Simulation summary

- Na6GaGe2 (space group C2/m), (710) surface: r²SCAN+rVV10 (remark: perhaps lowered by a distortion) surface energy 0.2 J/m²
- Pr4SnTe3 (space group I4/mmm), (100) surface: r²SCAN surface energy 0.5 J/m²
- Mn3Pd20P6 (space group Fm-3m), (100) surface: r²SCAN surface energy 1.4 J/m²
- GdFeO3-type BiMnO3, (101) surface: r²SCAN surface energy 0.7 J/m²
- TiMo3 (space group Immm), (114) surface: r²SCAN surface energy 3.0 J/m²
- layered LiCrO2, (0001) surface: r²SCAN+U surface energy 1.1 J/m²
- Cu2SiSe3 (space group Cc), (010) surface: r²SCAN+rVV10 surface energy 0.5 J/m²
- Zr4FeN2 (space group Cmcm), (010) surface: r²SCAN surface energy 2.2 J/m²
- Sr3Bi2O (space group Cmcm), (130) surface: r²SCAN+rVV10 surface energy 0.6 J/m²
- Ti5AlSb2 (space group I4/mcm), (321) surface: r²SCAN surface energy 1.7 J/m²
- Hf3ZrN2 (space group C2/m), (10-1) surface: r²SCAN surface energy 1.8 J/m²
- Sm8Sb3O8 (space group C2/m), (100) surface: r²SCAN surface energy 0.9 J/m²